DFT results

| formula | space group | functional | remark | energy of mixing ΔE$_{mix}$ (reference states: BaAgCuSe$_2$ and BaAgCuS$_2$, both in space group Cmme) [meV/atom] |
|---|---|---|---|---|
| ordered BaAgCuSe$_{0.5}$S$_{1.5}$ | Cm | GGA-PBEsol | doubtful: the cell and its end members may not have kept one structure | 0.583 |